Calculated properties

A vacancy of O in monoclinic HfO2 (P21/c) (on the O site with 4 Hf neighbours at a mean 2.20 Å, net spin 1 μB at charge -1 and 2 μB at charge -2) was studied in DD-r2SCAN (remark: the spin is unsure; such values missed their lab check), where its relaxation energy (charge -1, from the geometry of charge -2) equals 0.78 eV, its Huang Rhys factor (charge -1, from the geometry of charge -2) equals 21, its effective phonon energy (charge -1, along the -1/-2 configuration coordinate) equals 28 meV and its effective phonon energy (charge -2, along the -1/-2 configuration coordinate) equals 28 meV.